Simulation summary

| compound | space group | case | theory | remark | substitutional energy [eV] |
|---|---|---|---|---|---|
| 2H-barium nickelate | P63/mmc | substitutional Ge impurity at the Ni site (Ge_Ni), 1 out of 6 | HSE06 | doubtful | -2.5 |
| CaB2GeO6 | R-3 | substitutional Bi impurity at the Ge site (Bi_Ge), 1 out of 4 | r²SCAN+rVV10 | - | 3.6 |